Simulation summary

wurtzite GaN (P63mc), Mn on Ga's site next to a vacancy of Ga, charge +2, spin 5/2, about Cs symmetry, nucleus: Mn with 4 N at 1.68 to 1.87 Å, part of the defect and with the most spin by HSE06 hybrid DFT (remark: transition-metal guests' couplings missed their lab check; a state with opposed spins is lower; the ground state is unsure; the orbital term is left out, and may be large) => smallest-magnitude principal value of the ⁵⁵Mn hyperfine tensor -9.77 MHz, ⁵⁵Mn principal hyperfine coupling constant of intermediate magnitude -24.9 MHz, largest-magnitude principal value of the ⁵⁵Mn hyperfine tensor -61.0 MHz, core-polarisation part of the ⁵⁵Mn Fermi contact term -108 MHz